Simulation summary

| formula | symmetry | system | method | remark | result |
|---|---|---|---|---|---|
| Ga4PAs3 | Amm2 | +3.6% uniaxial strain along [100] | SevenNet-l3i5 (machine-learned potential) | - | strain energy 7.762 meV/atom; uniaxial stress (tension positive) 3.033 GPa |
| Sc₂Au₂O₃Se₃ | #5 | +1% uniaxial strain along [100] | DFT-PBE | doubtful: the gap is so narrow that the bands may be crossed or inverted | calculated Eg 0.07 eV |
| NbMo₂ReS₈ | #187 | - | DFT (LDA) | - | net magnetic moment μ 0.00 μ_B/atom |
| C14 ScRu₂ | - | +0.75% biaxial strain in the (10-10) plane | DFT-r2SCAN | - | density of states within about 0.4 eV of the Fermi energy 0.957 states/eV per atom; strain energy 1.079 meV/atom; average of the two in-plane principal stresses (tension taken as positive) 1.674 GPa |